r2SCAN meta-GGA gives Os2B3C (Pmn21) (at 4 GPa) a density of states within about 0.4 eV of the Fermi level of 0.346 states/eV per atom.
DFT-LDA predicts that rhombohedral CoAl (R-3m) (ferromagnetic configuration) has a density of states within about 0.4 eV of the Fermi level of 1.000 states/eV per atom, a spin polarisation near the Fermi level of -27.39 % and a largest spin moment on one atom of 0.597 μB.
DFT (PBEsol) gives monoclinic Ag9In2Ga (P2/m) a density of states within about 0.4 eV of the Fermi level of 0.307 states/eV per atom.
r2SCAN meta-GGA predicts that monoclinic ordered W0.5Mo1.5N (Cm) ((001)-plane biaxial strain: -4.5%) has a density of states within about 0.4 eV of the Fermi level of 0.486 states/eV per atom, an energy relative to the unstrained cell of 61.89 meV/atom and a mean in-plane stress, positive in tension of -20.71 GPa.